compound & case & functional & remark & mean bond length of peroxide O bound to 3 cations (at the surface) [Å] & mean Bader charge of peroxide O bound to 3 cations (at the surface) [e] \\
\hline
free-standing (112) slab of tetragonal (P42/nmc) ZrO$_2$ with 8 cation layers & indices referred to a 3.6 × 3.6 × 5.2 Å cell, 3 O adsorbed as peroxide per 37 Å² surface cell on each side & r²SCAN+rVV10 & not checked against measurements & 2.18 & -0.78 \\